DFT results

## layer-ordered wurtzite AlN with Y on 8.33% of cation sites, filling one basal plane after the next adjacent one, stress-free, Al44Y4N48 cell, single domain
hybrid DFT (HSE06) results
remark: not checked against measurements
piezoelectric tensor component e33: 1.57 C/m2
piezoelectric tensor component e31: -0.57 C/m2
piezoelectric tensor component e15: -0.40 C/m2
substrate-clamped piezoelectric coefficient (e31,f): -1.13 C/m2

## a single H adatom on Mo(110)
transition-state theory on RPBE with r²SCAN+rVV10's prefactor results
remark: the same calculation in r2SCAN+rVV10 missed its lab check on barriers; only a scale, as the barrier is under 3 kT
per-path rate constant for hopping in the lowest-barrier direction at 25 °C: 7.2e+11 s⁻¹
per-path rate constant for hopping in the lowest-barrier direction at 100 °C: 1.3e+12 s⁻¹
per-path rate constant for hopping in the lowest-barrier direction at 250 °C: 2.7e+12 s⁻¹
per-path rate constant for hopping in the lowest-barrier direction at 400 °C: 3.9e+12 s⁻¹

## reaction Ta(N(CH3)2)4(NH)* → Ta(N(CH3)2)4* + NH* on N-terminated ε-TaN(10-11)
RPBE//rev-vdW-DF2 results
remark: no saddle was found on the path
activation energy along the proposed path, from the adsorbed reactant: 0.40 eV

## substitutional fluorine impurity (F_O) in amorphous In-Ga-Zn-O of composition In:Ga:Zn = 2:1:1, charge +1, as a fluoride ion, with F bonded to Ga at 1.98 Å, In at 2.09 Å
DFT (r2SCAN) results
remark: a learned potential made the glass
highest harmonic vibrational frequency of the defect atoms (host fixed): 432 cm-1
Bader charge q_Bader of that F: -0.78 e

## gas-phase dissociative ionization e⁻ + AlH2(OtBu) → AlH(OtBu)⁺ (rearranged) + H + 2 e⁻
ωB97M-V//ωB97X-D3(BJ) results
remark: not checked against measurements
thermodynamic energy threshold E_thr at 0 K: 10.10 eV

## wurtzite-type AlN with indium substituted on 33.3% of the cation sites, (0001) film at 0% biaxial strain, one quasi-random Al32In16N48 cell, uniform polarization reversal through the layered hexagonal structure
DFT (r2SCAN) results
remark: not checked against measurements
polarisation switching barrier: 519.7 meV per formula unit
energy difference between the reversed and initial states at fixed dopant positions: -0.2 meV per formula unit
½ΔP on switching, c-axis component: 125.3 μC cm⁻²

## gaseous Rh(C5Me5), name: (pentamethylcyclopentadienyl)rhodium
B2GP-PLYP-D3(BJ)//ωB97X-D3(BJ) results
remark: not checked against measurements; spin-contaminated
ionization energy without geometry relaxation: 5.80 eV

## gas-phase dissociation SiCl2(NHtBu) → SiCl(NHtBu) + Cl
r²SCAN-D4//ωB97X-D3(BJ) results
remark: not checked against measurements
BDE at 0 K: 2.97 eV